Compound & Space group & Functional & Result \\
\hline
cubic SnCuLi2 & F-43m, No. 216 & r²SCAN & plasma frequency 6.87 eV; r.m.s. Fermi speed 10.5 ×10⁵ m/s; resistivity–mean free path product (ρλ) 11.1 ×10⁻¹⁶ Ω m² \\
Nb2MnGa3 & R-3m & r²SCAN & plasma frequency 2.03 eV; r.m.s. Fermi speed 2.45 ×10⁵ m/s; resistivity–mean free path product (ρλ) 31.6 ×10⁻¹⁶ Ω m²; lowest Drude plasma frequency 1.94 eV; highest plasma frequency ω_p in any direction 2.07 eV; best-axis ρλ 31.2 ×10⁻¹⁶ Ω m² \\
tetragonal Pt2CoNb & P4/mmm, No. 123 & r²SCAN & plasma frequency 3.85 eV; r.m.s. Fermi speed 4.05 ×10⁵ m/s; resistivity–mean free path product (ρλ) 14.5 ×10⁻¹⁶ Ω m²; lowest Drude plasma frequency 3.81 eV; highest plasma frequency ω_p in any direction 3.86 eV; best-axis ρλ 14.5 ×10⁻¹⁶ Ω m² \\
orthorhombic Ag5Ba6Ge & Immm, No. 71 & r²SCAN & plasma frequency 2.68 eV; r.m.s. Fermi speed 3.51 ×10⁵ m/s; resistivity–mean free path product (ρλ) 26.0 ×10⁻¹⁶ Ω m²; lowest Drude plasma frequency 2.39 eV; highest plasma frequency ω_p in any direction 2.93 eV; best-axis ρλ 22.2 ×10⁻¹⁶ Ω m² \\